First-principles data

## N occupying the oxygen site in a-InGaZnO₄ cooled from the melt at 3 K/ps, charge +1, as N bonded to an O, with O bonded to Ga at 1.87 Å, Zn at 2.03 Å, and N bonded to In at 2.16 Å, In at 2.19 Å, In at 2.22 Å
r2SCAN results
remark: a learned potential made the glass
O–N bond distance: 1.506 Å
highest harmonic LVM wavenumber of the defect in a rigid host: 800 1/cm
net Bader charge of that oxygen atom: -0.91 e
net Bader charge of that nitrogen atom: -0.84 e

## gaseous Cl2O, name: dichlorine monoxide
ωB97M-V//ωB97X-D3(BJ) results
adiabatic ionisation energy: 10.75 eV

## SiO₂(101) (α-cristobalite, OSiMe3: 2.4 nm⁻², OH: 2.4 nm⁻²), C atom (in C6H10; bonded to 2 H and 2 C; one of 2 alike) of reacted 3-hexyne (turned into C7H13 (with CH3 from the slab, on Si)), coverage 0.61 per nm²
HSE06 ΔSCF on r2SCAN+rVV10 geometries results
remark: not checked against measurements; one of several forms of this termination; other products may be lower
core-level C 1s binding-energy shift (relative to C bonded to 2 H and 2 C in gaseous hexyne): -2.11 eV

## H⁻ formation from gaseous BHBr₂ by electron-induced ion-pair dissociation, leaving BBr₂⁺
ωB97M-V//ωB97X-D3(BJ) results
remark: not checked against measurements
E_th (thermochemical, 0 K): 10.71 eV

## monoclinic HfO₂ (P2₁/c), vacancy–titanium complex (VO–TiHf), charge +1, spin 1/2, on the O site with 3 Hf at a mean 2.08 Å, about C1 symmetry, nucleus: O with 1 Ti at 2.12 Å and 3 Hf at 2.13 to 2.21 Å, 2.12 Å from the atom with the most spin
HSE06 results
isotropic hyperfine parameter a for ¹⁷O: -4.25 MHz
anisotropic part b of the ¹⁷O hyperfine interaction (A∥ = a_iso + 2b): -2.71 MHz
¹⁷O quadrupole coupling constant: 0.52 MHz
nuclear quadrupole coupling asymmetry η: 0.48
spin density integrated over the atom's Voronoi cell: 0.016 electrons
integrated p spin density inside the atomic PAW sphere: 0.005 electrons

## NH₂/NH-terminated amorphous Si₃N₄ (4.3 NH₂/nm², 4.3 NH/nm²), tricarbonyl(trimethylenemethane)ruthenium adsorbed on a full inhibitor layer of acetylacetone (enol) (bound by Hacac + NH2* → C5H7O2* + NH3; 3.4 per nm²), 1.16 nm² cell
r2SCAN+rVV10 results
remark: not checked against measurements; one patch of a glass that a learned potential made; the slab has a lower form
ΔE_ads for the molecularly adsorbed state (negative = stable): -0.48 eV

## HNEtMe adsorbed on bare Mo(110), coverage 0.89 per nm², intact
vdW-DF2 results
shortest interfacial N-Mo bond, adsorbate N to substrate Mo: 2.47 Å

## P21/c-phase ZrO₂ with 6.25% of cation sites La, 6.25% of cation sites Y and 3.12% of O sites vacant to compensate charge, stress-free, one quasi-random Zr28La2Y2O62 cell
PBEsol results
mean static relative permittivity at constant strain: 21.2
lowest principal low-frequency permittivity at constant strain, electronic plus ionic: 18.3
median principal value of the static relative permittivity tensor, constant strain: 21.7
largest principal static dielectric constant at fixed strain: 23.6

## Si(100)-(2×1), with one H on each dimer atom, Co atom (in C5H5Co; bonded to 5 C, and to 3 Si of the surface) of the adsorbed product of the step Si-H* + CoCp2 → Si-Co(C5H5)* + CpH, coverage 0.85 per nm²
r2SCAN on r2SCAN+rVV10 geometries results
remark: the product may have lower forms
net Bader charge of the cobalt atom in the ground state: 0.06 e
Bader charge of Co with the core hole (hole charge included): 0.03 e
local spin magnetic moment on Co in the ground state: 0.98 μB
spin moment on the cobalt atom in the core-hole final state: 0.34 μB
adsorbate's uptake of Bader electrons in response to core ionisation (overstates the charge transfer): 0.72

## cyclo[C(C(CH3)2)CHCHC(CH2)CHCH] adsorbed on Ru(0001)
detailed balance with unit sticking on RPBE//rev-vdW-DF2 results
remark: the same calculation in rev-vdW-DF2 missed its lab check on binding energies
log10 k_des(200 °C) in s⁻¹: 3.5
log10 k_des(300 °C) in s⁻¹: 6.5
log10 k_des(400 °C) in s⁻¹: 8.5

## (001)-oriented freestanding β-Ga₂O₃ (C2/m) film 6 cation layers thick, indexed on a 12.2 × 3.0 × 5.8 Å cell, bare
r2SCAN+rVV10 results
remark: not checked against measurements
mean bond length in cation plane 1 from each surface, averaged over both sides: 1.923 Å
mean bond length in cation plane 2 from each surface, averaged over both sides: 1.923 Å
mean bond length in cation plane 3 from each surface, averaged over both sides: 1.926 Å

## the aqueous equilibrium [Zr(OH)4(H2O)2] + C2H2O4 ⇌ [Zr(C2O4)(OH)2(H2O)3] + H2O, ligand, in any protonation state: oxalate
ωB97M-V/C-PCM//B3LYP-D4 with no outer waters results
remark: not checked against measurements, and ωB97M-V/SMD's mean absolute error on binding constants is 8.1 log units
log K_eq at 25 °C: 13.4

## Zr(NEtMe)4 adsorbed on bare Cu2O(111), coverage 0.81 per nm², intact
r2SCAN+rVV10 results
remark: the surface is metastable, as it has a lower form
shortest interfacial C-Cu bond, adsorbate C to substrate Cu: 2.44 Å
shortest interfacial Zr-O bond, adsorbate Zr to substrate O: 2.22 Å
shortest interfacial N-Cu bond, adsorbate N to substrate Cu: 1.93 Å
shortest interfacial H-Cu bond, adsorbate H to substrate Cu: 1.69 Å
maximum adsorption-induced Zr–N bond length change: 0.233 Å
maximum adsorption-induced C–H bond length change: 0.076 Å

## gaseous Ga(SiMe3)Cl2⁺, doublet, cation of: dichloro(trimethylsilyl)gallium
ωB97X-D3(BJ) results
Hirshfeld charge on Ga: 0.55 e
Hirshfeld charge on the trimethylsilyl ligand: 0.59 e
partial charge per Cl atom (Hirshfeld): -0.07 e
Hirshfeld atomic spin population of gallium: 0.31
Hirshfeld spin population on the trimethylsilyl ligand: 0.45
Hirshfeld spin population on each Cl atom: 0.12

## the product complex of the gas-phase protolysis MoF6 + N2H4 → Mo(NH2NH)F5 + HF, singlet
ωB97X-D3(BJ) results
r(Mo–F) of the scissile bond: 3.72 Å
molybdenum-fluorine bond order from Mayer analysis for the bond that the reaction breaks: 0.00
r(H–N) of the scissile bond: 3.81 Å
hydrogen-nitrogen bond order from Mayer analysis for the bond that the reaction breaks: 0.00
distance between the Mo and N atoms that become bonded in the reaction: 2.01 Å
Mayer bond order of the Mo–N bond formed in the reaction: 1.67

## a shorted capacitor of wurtzite Al0.67Sc0.33N (0001) between Al-ended RhAl(001) electrodes, 8 cation planes thick, ordered alloy with zigzag chains of the rarer cation, CsCl-type RhAl strained to fit the film, abrupt single-domain model
spin-polarized r2SCAN+rVV10 on geometries relaxed without spin results
remark: the same calculation in r2SCAN+rVV10 missed its lab check; the electrode is strained by up to 5.3%; includes any change in the interface's bonding
n-type Schottky barrier for P away from the electrode relative to P toward it: -1.08 eV